Computed values

## TaAu (Cmme)
LDA results
volume: 16.9 Å³/atom

## CdZn4SeTe4 (R3m)
PET-OMat-S (machine-learned potential) results
remark: without LO-TO splitting
top optical phonon: 208 cm-1

## BaHfSb2O8 (C2/m)
r2SCAN+D3(BJ)-ATM results
mean electron mass: 0.47 m_e

## PtAu (P4/mmm), 1 + 1 superlattice
vdW-DF2 results
volume: 19.1 Å³/atom

## LiScNiGe (F-43m)
MACE-MPA-0+D3(BJ) (machine-learned potential) results
remark: without LO-TO splitting
top optical phonon: 458 cm-1

## rubidium barium mercury arsenide RbBaHgAs (F-43m)
HSE06 results
computed band gap: 1.11 eV

## La3P2Te (Immm)
HSE06 results
volume: 29.5 Å³/atom

## CuPtAl2 (Cmmm)
MACE-MPA-0 (machine-learned potential) results
remark: without LO-TO splitting
top optical phonon: 306 cm-1

## Rh2Ga2Sn intermetallic (P-3m1)
r2SCAN+SOC results
volume: 16.9 Å³/atom

## Mg4Sb5As3 (P1)
PBEsol results
remark: doubtful
mean electronic relative permittivity: 10.86
long-wavelength refractive index (mean over directions): 3.295

## MnRhPtGa intermetallic (F-43m), on the lattice of MnRhPtAl
r²SCAN results
net moment: 1.24 μB/atom

## hafnium tin selenide HfSn2Se6 (C2/m)
r2SCAN+rVV10 results
mean electron mass: 0.62 m_e